Calculated properties

DFT (PBEsol) run on Sr₄Sb₂O (space group I4mm) (remark: without LO-TO splitting) finished: highest Γ-point phonon frequency = 293 cm-1